Computed values

We ran PBE+U on Lu2FeO4 (Cmce) and found that its volume is 13 Å³/atom.